First-principles data

crystal & space group & method & result \\
\hline
TaW$_3$ & R$\bar{3}$m & DFT (r2SCAN) & 5d-projected electron count per Ta site in the occupied bands 4.0; occupied Ta 5d band centre relative to E$_F$ -2.43 eV; 5d-projected electron count per W site in the occupied bands 4.9; occupied W 5d band centre relative to E$_F$ -2.65 eV \\
Pt$_5$ZnTe & P4/mmm & DFT (r2SCAN) & 5p-projected electron count per Te site in the occupied bands 4.0; occupied Te 5p band centre relative to E$_F$ -5.73 eV \\
LaRhZn$_{11}$ & C2/m & DFT (r2SCAN) & 5d-projected electron count per La site in the occupied bands 3.3; occupied La 5d band centre relative to E$_F$ -2.19 eV; 4f-projected electron count per La site in the occupied bands 0.2; occupied La 4f band centre relative to E$_F$ -1.87 eV; 4d-projected electron count per Rh site in the occupied bands 8.8; occupied Rh 4d band centre relative to E$_F$ -2.54 eV \\
Sc$_6$Rh$_2$In & Immm & DFT (r2SCAN) & 3d-projected electron count per Sc site in the occupied bands 1.8; occupied Sc 3d band centre relative to E$_F$ -1.57 eV; 4d-projected electron count per Rh site in the occupied bands 8.4; occupied Rh 4d band centre relative to E$_F$ -2.96 eV; 5s-projected electron count per In site in the occupied bands 1.3; occupied In 5s band centre relative to E$_F$ -5.94 eV \\
Na3AcBi2Te6 & C2/m & r2SCAN+rVV10 & 5s-projected electron count per Te site in the occupied bands 1.8; Te 5s-band center vs. VBM (occupied states) -9.81 eV; 5p-projected electron count per Te site in the occupied bands 4.7; Te 5p-band center vs. VBM (occupied states) -1.33 eV \\
Ca3PdAg3 & C2/m & DFT (r2SCAN) & 4d-projected electron count per Pd site in the occupied bands 9.7; occupied Pd 4d band centre relative to E$_F$ -2.58 eV; 4d-projected electron count per Ag site in the occupied bands 9.9; occupied Ag 4d band centre relative to E$_F$ -5.04 eV \\
YCo$_3$Ni$_2$ & P6/mmm & DFT (r2SCAN) & 4d-projected electron count per Y site in the occupied bands 2.3; occupied Y 4d band centre relative to E$_F$ -2.86 eV; 3d-projected electron count per Co site in the occupied bands 7.7; occupied Co 3d band centre relative to E$_F$ -2.82 eV; 3d-projected electron count per Ni site in the occupied bands 8.8; occupied Ni 3d band centre relative to E$_F$ -2.30 eV \\
Zr2Pd3Cu & P4mm & DFT (r2SCAN) & 4d-projected electron count per Zr site in the occupied bands 2.9; occupied Zr 4d band centre relative to E$_F$ -2.59 eV; 4d-projected electron count per Pd site in the occupied bands 9.2; occupied Pd 4d band centre relative to E$_F$ -3.38 eV; 3d-projected electron count per Cu site in the occupied bands 9.7; occupied Cu 3d band centre relative to E$_F$ -3.07 eV \\
Sc2SnC & P63/mmc & DFT (r2SCAN) & 3d-projected electron count per Sc site in the occupied bands 1.7; 5s-projected electron count per Sn site in the occupied bands 1.5; occupied Sn 5s band centre relative to E$_F$ -7.11 eV; 5p-projected electron count per Sn site in the occupied bands 2.9; occupied Sn 5p band centre relative to E$_F$ -2.39 eV; 2p-projected electron count per C site in the occupied bands 3.5 \\
V$_3$Rh$_6$Ga & P2$_1$/m & DFT (r2SCAN) & 4p-projected electron count per Ga site in the occupied bands 2.3; occupied Ga 4p band centre relative to E$_F$ -4.11 eV \\
Ba$_3$Fe$_2$Ta$_6$O$_{21}$ & C2/c & r2SCAN+U & 2p-projected electron count per O site in the occupied bands 5.0; O 2p-band center vs. VBM (occupied states) -2.46 eV \\
Hf2Ir5Sn & Pbam & DFT (r2SCAN) & 5p-projected electron count per Sn site in the occupied bands 2.8; occupied Sn 5p band centre relative to E$_F$ -4.61 eV \\
TiPd$_6$Au$_5$ & Cmmm & DFT (r2SCAN) & 3d-projected electron count per Ti site in the occupied bands 2.6; occupied Ti 3d band centre relative to E$_F$ -2.70 eV; 4d-projected electron count per Pd site in the occupied bands 9.4; occupied Pd 4d band centre relative to E$_F$ -2.58 eV; 5d-projected electron count per Au site in the occupied bands 9.7; occupied Au 5d band centre relative to E$_F$ -4.28 eV \\
Co$_3$Ga$_3$Ge & R$\bar{3}$m & DFT (r2SCAN) & 3d-projected electron count per Co site in the occupied bands 8.0; occupied Co 3d band centre relative to E$_F$ -1.99 eV; 4s-projected electron count per Ga site in the occupied bands 1.1; occupied Ga 4s band centre relative to E$_F$ -7.66 eV; 4p-projected electron count per Ga site in the occupied bands 2.2; occupied Ga 4p band centre relative to E$_F$ -4.62 eV \\
EuZn$_2$P$_2$ & P$\bar{3}$m1 & DFT (r2SCAN) & 5d-projected electron count per Eu site in the occupied bands 1.7; 4f-projected electron count per Eu site in the occupied bands 6.9; occupied Eu 4f band centre relative to E$_F$ -0.37 eV; 3d-projected electron count per Zn site in the occupied bands 10; occupied Zn 3d band centre relative to E$_F$ -8.15 eV; 3p-projected electron count per P site in the occupied bands 4.4 \\
Al(NH$_3$)$_2$Br$_3$ & C2/m & r2SCAN+rVV10 & 4p-projected electron count per Br site in the occupied bands 5.5; Br 4p-band center vs. VBM (occupied states) -1.43 eV \\
Ca$_6$SeS$_5$ & C2/m & DFT (r2SCAN) & 4p-projected electron count per Se site in the occupied bands 5.4; Se 4p-band center vs. VBM (occupied states) -1.24 eV; 3p-projected electron count per S site in the occupied bands 5.4; S 3p-band center vs. VBM (occupied states) -1.51 eV \\
TlAlCr$_2$O$_8$ & C2/m & DFT (r2SCAN) & 6s-projected electron count per Tl site in the occupied bands 1.9; Tl 6s-band center vs. VBM (occupied states) -1.66 eV; 6p-projected electron count per Tl site in the occupied bands 0.4; Tl 6p-band center vs. VBM (occupied states) -2.69 eV; 3p-projected electron count per Al site in the occupied bands 0.6; Al 3p-band center vs. VBM (occupied states) -4.49 eV \\
Ba$_2$CuUO$_6$ & I4/mmm & r2SCAN+U & 5f-projected electron count per U site in the occupied bands 2.5; U 5f-band center vs. VBM (occupied states) -2.48 eV; 2p-projected electron count per O site in the occupied bands 4.9; O 2p-band center vs. VBM (occupied states) -2.60 eV \\
ScWCr & Imma & DFT (r2SCAN) & 3d-projected electron count per Sc site in the occupied bands 1.8; occupied Sc 3d band centre relative to E$_F$ -1.41 eV; 5d-projected electron count per W site in the occupied bands 5.2; occupied W 5d band centre relative to E$_F$ -1.99 eV; 3d-projected electron count per Cr site in the occupied bands 5.0; occupied Cr 3d band centre relative to E$_F$ -1.90 eV \\
C$_{14}$H$_{14}$N$_4$O$_2$ & P$\bar{1}$ & r2SCAN+rVV10 & 2p-projected electron count per N site in the occupied bands 3.2; N 2p-band center vs. VBM (occupied states) -4.95 eV \\
RbCdInI$_4$ & P2$_1$/m & r2SCAN+rVV10 & 5p-projected electron count per In site in the occupied bands 0.9; 5p-projected electron count per I site in the occupied bands 5.5; I 5p-band center vs. VBM (occupied states) -1.52 eV \\
RbFeRu$_2$O$_8$ & C2/m & r2SCAN+U & 4p-projected electron count per Rb site in the occupied bands 6.0; Rb 4p-band center vs. VBM (occupied states) -10.19 eV; 3d-projected electron count per Fe site in the occupied bands 5.7; Fe 3d-band center vs. VBM (occupied states) -6.57 eV; 4d-projected electron count per Ru site in the occupied bands 5.4; Ru 4d-band center vs. VBM (occupied states) -6.01 eV \\
ScRu$_4$ZnGa$_2$ & P4/mmm & DFT (r2SCAN) & 3d-projected electron count per Sc site in the occupied bands 1.8; occupied Sc 3d band centre relative to E$_F$ -2.13 eV; 4d-projected electron count per Ru site in the occupied bands 7.5; occupied Ru 4d band centre relative to E$_F$ -1.96 eV; 3d-projected electron count per Zn site in the occupied bands 9.9; occupied Zn 3d band centre relative to E$_F$ -7.05 eV \\
MnNi$_6$Rh$_2$ & C2/m & DFT (r2SCAN) & 3d-projected electron count per Mn site in the occupied bands 5.6; occupied Mn 3d band centre relative to E$_F$ -2.60 eV; 3d-projected electron count per Ni site in the occupied bands 8.8; occupied Ni 3d band centre relative to E$_F$ -2.19 eV; 4d-projected electron count per Rh site in the occupied bands 8.4; occupied Rh 4d band centre relative to E$_F$ -2.93 eV \\
Na$_2$BiInBr$_6$ & R3 & r2SCAN+rVV10 & 6s-projected electron count per Bi site in the occupied bands 2.0; Bi 6s-band center vs. VBM (occupied states) -10.32 eV; 6p-projected electron count per Bi site in the occupied bands 2.0; 5s-projected electron count per In site in the occupied bands 1.9; In 5s-band center vs. VBM (occupied states) -2.32 eV; 5p-projected electron count per In site in the occupied bands 0.8 \\
Fr$_2$KZnF$_6$ & Fm$\bar{3}$m & DFT (r2SCAN) & 3p-projected electron count per K site in the occupied bands 6.0; occupied K 3p band centre relative to E$_F$ -10.45 eV; 3d-projected electron count per Zn site in the occupied bands 9.7; occupied Zn 3d band centre relative to E$_F$ -4.57 eV; 2p-projected electron count per F site in the occupied bands 5.7; occupied F 2p band centre relative to E$_F$ -1.64 eV \\
β-erbium dihydride & - & DFT (r2SCAN) & 5d-projected electron count per Er site in the occupied bands 2.2; occupied Er 5d band centre relative to E$_F$ -3.33 eV; 1s-projected electron count per H site in the occupied bands 1.1; occupied H 1s band centre relative to E$_F$ -5.27 eV \\
Ba$_3$YB$_{24}$ & P4/mmm & DFT (r2SCAN) & 5p-projected electron count per Ba site in the occupied bands 5.9; occupied Ba 5p band centre relative to E$_F$ -12.82 eV; 4d-projected electron count per Y site in the occupied bands 1.5; occupied Y 4d band centre relative to E$_F$ -4.24 eV; 2p-projected electron count per B site in the occupied bands 2.5; occupied B 2p band centre relative to E$_F$ -5.00 eV \\
CeCm4O10 & I4/mmm & DFT (r2SCAN) & 5d-projected electron count per Ce site in the occupied bands 1.3; occupied Ce 5d band centre relative to E$_F$ -3.45 eV; 4f-projected electron count per Ce site in the occupied bands 0.9; occupied Ce 4f band centre relative to E$_F$ -1.77 eV; Cm 6d electron count per atom (filled states) 1.3; mean energy of the occupied curium 6d states measured from E$_F$ -3.50 eV \\
Rb$_2$CuP & Cmcm & r2SCAN+rVV10 & 4p-projected electron count per Rb site in the occupied bands 6.0; Rb 4p-band center vs. VBM (occupied states) -12.44 eV; 3d-projected electron count per Cu site in the occupied bands 9.8; Cu 3d-band center vs. VBM (occupied states) -2.18 eV; 3p-projected electron count per P site in the occupied bands 4.7; P 3p-band center vs. VBM (occupied states) -1.72 eV \\
Ba$_8$In$_8$O$_{19}$ & Cm & DFT (r2SCAN) & 5p-projected electron count per Ba site in the occupied bands 5.9; Ba 5p-band center vs. VBM (occupied states) -11.01 eV; 5s-projected electron count per In site in the occupied bands 0.6; In 5s-band center vs. VBM (occupied states) -4.98 eV; 5p-projected electron count per In site in the occupied bands 0.9; In 5p-band center vs. VBM (occupied states) -2.92 eV \\